Calculated properties

Within r²SCAN+rVV10 on r²SCAN geometries, one Ga atom dissolved in the fluorosilicate dielectric (SiOF) with 7% F (EF − E_VBM = Eg/2) (remark: not checked against measurements; the glass is a bond-switching model) is found to have a ground-state charge state of 1 e. an extra Cu atom in amorphous InGaZnO4 (Fermi level at mid-gap) was studied in PBEsol on r²SCAN geometries (remark: not checked against measurements; a learned potential made the glass), where its ground-state charge state equals 2 e. Within DFT-r2SCAN, interstitial Zn in amorphous InGaZnO₄ (EF − E_VBM = Eg/2) (remark: not checked against measurements; a learned potential made the glass) is found to have a ground-state charge state of 2 e. Within PBEsol on r²SCAN geometries, interstitial Mo in amorphous Al₂O₃ (EF − E_VBM = Eg/2) (remark: not checked against measurements; a learned potential made the glass; a higher charge may be more stable; this method may prefer other sites) is found to have a ground-state charge state of 3 e. one excess Cd atom in hydrogenated a-SiCN at 39 at.% H (EF − E_VBM = Eg/2) was studied in r²SCAN+rVV10 on r²SCAN geometries (remark: not checked against measurements; the glass is a bond-switching model; no lower charge was tried), where its ground-state charge state equals 0.00 e. an extra potassium atom in porous organosilicate glass (SiCOH) with a 2:3 methyl-to-Si ratio (EF − E_VBM = Eg/2) was studied in DFT-r2SCAN (remark: not checked against measurements; the glass is a bond-switching model), where its ground-state charge state equals 1 e. Within DD-PBE0 on r²SCAN geometries, interstitial Mg in amorphous Al₃O₃N (EF − E_VBM = Eg/2) (remark: not checked against measurements; a learned potential made the glass) is found to have a ground-state charge state of 2 e. Within DFT-r2SCAN, interstitial Ba in amorphous SiO₂ (EF − E_VBM = Eg/2) (remark: not checked against measurements; a learned potential made the glass) is found to have a ground-state charge state of 2 e. Within DFT-r2SCAN, an interstitial metal atom, Mo, in organosilicate low-k dielectric (SiCOH) with [CH3]/[Si] = 2/3 (EF − E_VBM = Eg/2) (remark: not checked against measurements; the glass is a bond-switching model; a higher charge may be more stable) is found to have a ground-state charge state of 1 e. Within HSE06 on r²SCAN geometries, Ni_Si at the Si core of the basal-plane 30° Shockley partial dislocation in SiC (P6₃mc) (4H polytype, Burgers vector 1/3⟨1-100⟩, line along ⟨11-20⟩, glide plane (0001), core structure: glide set, with its core atoms paired along the line, one defect per 12.3 Å of line) (remark: not checked against measurements) is found to have a most stable charge state at the dislocation core with the Fermi level at mid-gap of 0.00 e, a most stable charge state in the bulk with the Fermi level at mid-gap of -1 e, a charge transition level ε(0/-1) at the dislocation core, relative to the bulk VBM of 1.62 eV, a bulk defect level (+1/0) above Ev of 0.40 eV, a bulk defect level (0/-1) above Ev of 0.82 eV and a bulk defect level (-1/-2) above Ev of 2.28 eV. Be_In at the P core of the 30° Shockley partial dislocation in InP (F-43m) (Burgers vector 1/6⟨112⟩, line along ⟨110⟩, glide plane (111), core structure: glide set, with its core atoms paired along the line, one defect per 16.7 Å of line) was studied in HSE06 on r²SCAN geometries (remark: not checked against measurements), where its most stable charge state at the dislocation core with the Fermi level at mid-gap equals -1 e and its most stable charge state in the bulk with the Fermi level at mid-gap equals -1 e. The Al vacancy at the threading edge (a-type) dislocation in AlN (P6₃mc) (Burgers vector 1/3⟨11-20⟩, line along [0001], glide plane (1-100), core structure: 4 ring, one defect per 10.0 Å of line) was studied in HSE06 on r²SCAN geometries (remark: not checked against measurements), where its most stable charge state at the dislocation core with the Fermi level at mid-gap equals -1 e, its most stable charge state in the bulk with the Fermi level at mid-gap equals -2 e, its charge transition level ε(+2/+1) at the dislocation core, relative to the bulk VBM equals 1.67 eV, its charge transition level ε(+1/-1) at the dislocation core, relative to the bulk VBM equals 2.05 eV, its charge transition level ε(-1/-2) at the dislocation core, relative to the bulk VBM equals 3.03 eV and its charge transition level ε(-2/-3) at the dislocation core, relative to the bulk VBM equals 3.53 eV. interstitial Ge in amorphous InGaZnO₄ (EF − E_VBM = Eg/2) was studied in DFT-r2SCAN (remark: not checked against measurements; a learned potential made the glass; the cell was lower at charge +3, which isn't counted), where its ground-state charge state equals 4 e. interstitial Sc in amorphous Si₃N₄ (EF − E_VBM = Eg/2) was studied in r²SCAN+rVV10 on r²SCAN geometries (remark: not checked against measurements; a learned potential made the glass; the guest binds to a flaw of the glass in some cells), where its ground-state charge state equals 1 e. interstitial La in amorphous AlN (EF − E_VBM = Eg/2) was studied in r²SCAN+rVV10 on r²SCAN geometries (remark: not checked against measurements; a learned potential made the glass), where its ground-state charge state equals 1 e. Within r²SCAN+rVV10 on r²SCAN geometries, an extra Ni atom in organosilicate glass (SiCOH) with two methyl groups to three Si (Fermi level at mid-gap) (remark: not checked against measurements; the glass is a bond-switching model; a higher charge may be more stable) is found to have a ground-state charge state of 1 e.